DFT results

We ran DFT-r2SCAN on the (001) surface of CrPd6Te2 (space group I4mm) (remark: on the Pd side of (001), next to Pd) and found that its barrier to splitting adsorbed H2S in r2SCAN is 0.84 eV, its barrier to splitting gaseous H2S in r2SCAN is 0.43 eV, its energy of H2S's fragments side by side in r2SCAN is 0.34 eV and its transition-state energy for splitting H2S in r2SCAN is 0.432 eV.

When Zn$_{15}$SnGe$_{16}$As$_{8}$P$_{24}$ (space group P1) is calculated with r2SCANh, the calculated band gap is 0.70 eV.